Simulation summary

At the level of a mean-field microkinetic model on optB88-vdW//rev-vdW-DF2 (worse than guessing on published processes), thermal ALD growth of ScSi on Sc,Si-terminated ScSi (010) (c < a < b) with ScI3 as the first reactant and SiH3CH3 as the second (doses: 10 Pa for 2 s then 100 Pa for 10 s, with 5 s purges) (remark: this model missed its lab check; the model has no silicide that is richer in Si; no growth of ScSi; that may be false, as this functional puts deposition too far uphill) shows a net Sc GPC at 100 °C of 0.00 atoms/nm², a net Sc GPC at 200 °C of 0.00 atoms/nm², a net Sc GPC at 300 °C of 0.00 atoms/nm² and a net Sc GPC at 400 °C of 0.00 atoms/nm².